Computed values

Q: What does PBE+D3(BJ) give for ZrSnS4 [P2/m]?
A: The lattice parameter a is 5.741 Å, the cell parameter along the b axis is 3.640 Å, the cell length c is 6.403 Å, the D_calc is 4.198 g/cm^3, the ⟨d_NN⟩ is 2.557 Å and the angle between the a and c axes of the conventional cell is 91.95 degrees.

Task: estimate the WC result for InGaN2 [P3m1].
Answer: E_f -0.19 eV/atom

Task: estimate the PBEsol result for NbTa5N6 [P-62m, hexagonal].
Answer: volume 11.2 A^3/atom

Task: estimate the PET-MAD-S 1.6 (machine-learned potential) result for PbHgTe2 [R-3m].
Answer: volume 31.7 A^3/atom

Task: estimate the PBE result for Al6ZnSiN8 [Pm, monoclinic].
Answer: lattice parameter a 5.024 Å, cell parameter along the b axis 6.296 Å, cell length c 5.386 Å, D_calc 3.582 g/cm^3, ⟨d_NN⟩ 1.846 Å and angle between the a and c axes of the conventional cell 90.07 degrees

Q: What does SevenNet-0 (machine-learned potential) give for Fe3Li2TeO8 [P63mc, hexagonal] (pressurized to 3 GPa)?
A: The volume is 10.7 A^3/atom.

Task: estimate the SevenNet-l3i5 (machine-learned potential) result for tantalum diselenide [P63/mmc, hexagonal] (remark: doubtful: it includes the strain energy of another functional's geometry).
Answer: E_f -0.79 eV/atom

Task: estimate the PBE result for HgCd2MgSe4 [Pmm2, orthorhombic] (+1.5% axial strain in the [010] direction).
Answer: lattice parameter a 4.372 Å, cell parameter along the b axis 8.834 Å, cell length c 6.094 Å, D_calc 5.402 g/cm^3, ⟨d_NN⟩ 2.650 Å and shortest center-to-vertex distance in the Hg coordination polyhedron 2.706 Å